Simulation summary

Interstitial nickel diffusion in dimolybdenum carbide (Mo2C) in #60 (lattice constants a < c < b) was studied in r2SCAN, where its nickel Bader net charge in the minimum-energy state equals -0.45 e, its magnetic moment of Ni in the lowest-energy state equals 0.0 μB, its defect relaxation volume in the ground state equals 11.2 Å^3, its closest Ni-C contact in the lowest-energy structure equals 2.05 Å and its closest Ni-Mo contact in the lowest-energy structure equals 2.29 Å. dissociative ionization of gaseous RuO2H2 into RuO2H + H⁺ + 2 e⁻ by electron impact was studied in r2SCAN-D4//ωB97X-D3(BJ) (remark: not checked against measurements), where its thermochemical onset at 0 K equals 16.63 eV. An O atom (bonded to 2 In and 1 Zn; 3.44 Å from the defect) at interstitial H (charge +1; as a hydroxyl; nearest metals In at 2.6 Å, In at 2.6 Å, In at 2.7 Å, In at 2.8 Å and In at 2.8 Å) in amorphous In-Zn oxide (In:Zn = 1:1) was studied in HSE06 on r2SCAN geometries (remark: such values missed their lab check; a learned potential made the glass; includes a lasting rearrangement of the glass), where its ¹⁷O C_Q equals 5.51 MHz. A carbon dopant on an arsenic site (CAs) in alpha-arsenic tritelluride (Wyckoff letter i, multiplicity 4, bonded to 3 Te, mean bond length 2.67 Å) was studied in DD-RSH-CAM, where its r_min(C–Te), charge state q = +1 equals 2.05 Å, its Δr(C) from the lattice site, q = +1 equals 0.90 Å, its r_min(C–Te), charge state q = 0 equals 2.08 Å and its Δr(C) from the lattice site, q = 0 equals 0.80 Å. Within r2SCAN+rVV10, a cubic MgO (110) slab model (rock salt, Fm-3m, 10 cation layers, no substrate) (2×2 slab, coverage of 3 H2O per 50 Å² on each face) (remark: not checked against measurements; sensitive to the arrangement of H) is found to have an effective coordination number in cation layer 1, counted from the surface with the higher vacuum level of 5.0, an effective coordination number in cation layer 2, counted from the surface with the higher vacuum level of 5.9, an effective coordination number in cation layer 3, counted from the surface with the higher vacuum level of 6.0, an effective coordination number in cation layer 4, counted from the surface with the higher vacuum level of 6.0, an effective coordination number in cation layer 5, counted from the surface with the higher vacuum level of 6.0 and an effective coordination number in cation layer 6, counted from the surface with the higher vacuum level of 6.0. the gas-phase reaction Co(MeCp)(chd) → Co(MeCp) + chd (chd: 1,3-cyclohexadiene) was studied in ωB97M(2)//PBE0-D3(BJ) (remark: not checked against measurements; far from the other functionals), where its BDE at 298 K equals 438.6 kJ mol⁻¹. Within r2SCAN, the oxygen vacancy (VO) in cubic yttria (global-minimum configuration found for each charge state) (remark: not checked against measurements) is found to have a (+1/0) thermodynamic transition level above the valence band edge of 3.48 eV, a pressure coefficient of ε(+1/0) − E_V of 3 meV/GPa and a shift per unit pressure of the (+1/0) trap depth measured from the conduction band edge, E_C − E_T of 24 meV/GPa. A surface Rh atom (bonded to 9 Rh, and to Mo of the adsorbate; 0.1 Å above the adsorbate-free surface's top heavy atom) beside the adsorbed product of the step MoO2Cl2 → MoO2Cl* + Cl* on clean Rh(111) surface (adsorbed at an areal density of 1.01/nm²) was studied in RPBE ΔSCF on r2SCAN+rVV10 geometries (remark: its lab check passed, but had no case like this; the product may have lower forms), where its Rh 3d5/2 binding energy (referenced to the Fermi level, calibrated to one measured line) equals 307.12 eV and its Rh 3d5/2 binding energy shift relative to the substrate peak equals -0.10 eV. An indium dopant on a zirconium site (InZr) in monoclinic zirconium dioxide in #14 (global-minimum configuration found for each charge state) was studied in r2SCAN (remark: not checked against measurements), where its relaxation volume for q = -1, E_F at the VBM equals 3.5 Å^3, its trace of the relaxation volume tensor for q = -1, E_F at the CBM equals 3.4 Å^3, its dE_f/dε_∥ ((001) biaxial strain, tension positive, charge state -1, E_F = E_VBM) equals -62 meV/% and its slope of defect formation energy vs. tensile strain, uniaxial stress along [100], charge -1, Fermi level at the valence band edge equals -49 meV/%. Within DD-PBE0, nitrogen incorporated in place of oxygen in an amorphous In-Ga-O network (In-to-Ga ratio of 2 to 1) (O site, d(O–Ga) = 1.87, 1.89 Å and d(O–In) = 2.41, 2.47 Å in the pristine structure) (remark: a learned potential made the glass; not checked against measurements, and a related check on crystals missed; one site in one model) is found to have a (+1/-1) thermodynamic transition level below the conduction band edge of 1.64 eV and a (+1/-1) thermodynamic transition level above the valence band edge of 1.53 eV. SiMe3(OEt) adsorbed on amorphous Al2O3 with 7.2 OH per nm² (coverage 0.90 per nm², intact) was studied in r2SCAN+rVV10 (remark: not checked against measurements; one small patch, and a learned potential made the glass; the surface is metastable, as it has a lower form), where its adsorption energy (negative if bound) equals -1.20 eV. An In atom (with a share of the trapped electrons; neighbours O at 2.13, 2.18, 2.19 and 2.32 Å; nearest metal In at 2.72 Å; 3.2 Å from the defect) at interstitial H (charge -1; as a hydroxyl; nearest metals Zn at 2.4 Å, Ga at 2.5 Å, Zn at 3.0 Å, In at 3.2 Å and Ga at 3.3 Å) in a-In–Ga–Zn–O with cation ratio In:Ga:Zn = 4:2:3 was studied in r2SCAN (remark: such values missed their lab check, which had only other elements; a learned potential made the glass; it may ionize in a larger cell; metals trap two of the electrons, and in HSE06 such forms are almost never as stable as charge +1; includes a lasting rearrangement of the glass), where its C_Q (e²qQ/h) of ¹¹⁵In equals 351 MHz and its EFG asymmetry parameter η equals 0.81. Within HSE06, an O vacancy (charge +1; the missing O was bonded to 1 In and 2 Ga; nearest metals In at 1.9 Å, Ga at 1.9 Å, Ga at 2.3 Å, Ga at 3.1 Å and Ga at 3.7 Å) in indium gallium oxide (amorphous, 1 In per 2 Ga) (remark: not checked against measurements; a learned potential made the glass) is found to have a relative energy E_rel (zero at the mean of the two neighboring charge states, positive for a never-stable form) of 1.79 eV. Within r2SCAN-D4//ωB97X-D3(BJ), gaseous SO(OH) (name: hydroxooxosulfur) (remark: not checked against measurements) is found to have a vertical ionization energy of 9.16 eV, an IP_ad of 8.90 eV, an EA (vertical) of 0.34 eV, an AEA of 0.86 eV and an anion VDE of 1.06 eV. Within r2SCAN+rVV10, one potassium atom on an unsupported, defect-free monolayer of 1T-HfS2 (remark: not checked against measurements; may not be converged) is found to have a permeation barrier across the sheet, referenced to the landing site of 7.02 eV. Al in Fm-3m (in shear on (111) along [11-2], other stresses relaxed) was studied in r2SCAN, where its minimum phonon frequency over q-points commensurate with a small supercell at a shear strain of 10.5% (excluding acoustic modes at Γ, imaginary given as negative) equals 2.63 THz and its minimum phonon frequency over q-points commensurate with a small supercell at a shear strain of 14% (excluding acoustic modes at Γ, imaginary given as negative) equals 1.25 THz.